Calculated properties

1. Si-I, pair made of the vacancy and the F interstitial, charge -1, spin 1, about C3v symmetry, nucleus: Si with 3 Si at 2.33 to 2.36 Å, with the most spin, mean of 3 alike: DD-PBE0 on HSE06 geometries Voronoi spin population of the atom 0.344 electrons
2. β-Si₃N₄ in P6₃/m, No. 176, pair made of Al replacing Si and C replacing N, charge +1, spin 1/2, on the N site with 3 Si at a mean 1.73 Å, about C1 symmetry, nucleus: Si with 4 N at 1.70 to 1.90 Å, 2.72 Å from the atom with the most spin: DD-PBE0 on HSE06 geometries Voronoi spin population of the atom 0.009 electrons
3. monoclinic HfO₂ in P2₁/c, No. 14, pair made of Si replacing Hf and a Hf monovacancy, charge -3, spin 1/2, about C1 symmetry, nucleus: Hf with 7 O at 2.04 to 2.24 Å, 2.21 Å from the atom with the most spin: HSE06 Voronoi spin population of the atom -0.009 electrons, l = 1 component of the spin population in the atom's PAW sphere -0.001 electrons, d-orbital spin population in the atom's PAW sphere -0.009 electrons
4. α-quartz SiO₂ in P3₂21, No. 154, H interstitial, charge 0, spin 1/2, about C2 symmetry, nucleus: Si with 4 O at 1.61 Å, 2.81 Å from the atom with the most spin, mean of 2 alike: HSE06 (remark: this charge is never the stable one) Voronoi spin population of the atom -0.001 electrons
5. 3C-SiC, pair made of O replacing C and a Si monovacancy, 3C polytype, charge +1, spin 3/2, about C3v symmetry, nucleus: C with 4 Si at 1.88 to 1.89 Å, 2.91 Å from the atom with the most spin, mean of 3 alike: r2SCAN on HSE06 geometries (remark: a state with opposed spins is lower; not HSE06's ground state) Voronoi spin population of the atom 0.047 electrons
6. zinc-blende SiGe, native Ge interstitial, an ordered alloy, charge +1, spin 1/2, about Cs symmetry, nucleus: Si with 4 Ge at 2.42 to 2.44 Å, 2.84 Å from the atom with the most spin: DD-PBE0 on HSE06 geometries (remark: this charge is never the stable one) Voronoi spin population of the atom 0.010 electrons